DFT results

At the LDA level, the (110) surface of rubidium sodium rhodium fluoride (Rb2NaRhF6) (space group Fm-3m, no. 225) (9.0 Å thick) shows a valence band maximum below the vacuum level of 4.88 eV.